{"formula": "Cl-covered hcp Ru(0001), coverage of one Cl atom per surface cell", "case": "101 Å² surface supercell", "xc": "DFT (r2SCAN)", "mean interatomic distance of bonded Ru–Cl pairs linking added atoms and substrate [Å]": 2.48}